First-principles data

We ran r2SCAN+rVV10//rev-vdW-DF2 on MoCl2* → MoCl* + Cl* on Mo(110) precovered with 7.1 N/nm² (periodic surface cell of 1.12 square nanometres) (remark: the same calculation in rev-vdW-DF2 missed its lab check on clean surfaces' barriers; the layer rearranges into a higher form than its reference, and a lower one may exist; the saddle has no imaginary mode on a rigid slab) and found that its activation barrier from the adsorbed reactant is 0.01 eV and its reverse activation barrier from the separately adsorbed products is 0.24 eV.
We ran optB88-vdW//rev-vdW-DF2 on the H-transfer step from adsorbed CH3C(O)NCH2 to the Ru(10-15) surface, CH3C(O)NCH2* → CH3C(O)NCH* + H* (remark: the same calculation in rev-vdW-DF2 missed its lab check) and found that its activation barrier from the adsorbed reactant is 0.58 eV and its energy of the transition state relative to the gas-phase reactant is -2.62 eV.